crystal; space group; system; theory; remark; substitutional energy [eV]
A15 V3Au; -; Mo_Au, 1 out of 8; r²SCAN+SOC; -; -0.14
Au3Ag7In2; P3m1; Li substituting for Ag (site 1 of 7), 1 in 28; r²SCAN; -; -0.76
Ti6IrPd; Pm-3, cubic; Ag_Ir, 1 out of 4; r²SCAN+rVV10; -; 2.21
HfFe4Pt; F-43m; Ti substituting for Hf, 1 in 4; rMS-RPBEl; doubtful: it includes the strain energy of another functional's geometry; 0.33
HfZr2TiSe8; P3m1, trigonal; In_Zr (site 1 of 2), 1 out of 8; rVV10; -; 3.61
CuBSe2; Pna21, orthorhombic; Te_Se (site 1 of 2), 1 out of 16; r²SCAN; -; 0.84
Fe2CoGe; F-43m; Ni substituting for Co, 1 in 8; vdW-DF2; doubtful: it includes the strain energy of another functional's geometry; 0.17
Y3Cu3Sb4; I-43d; Ge substituting for Sb, 1 in 16; PET-MAD-S 1.6 (machine-learned potential); -; 0.68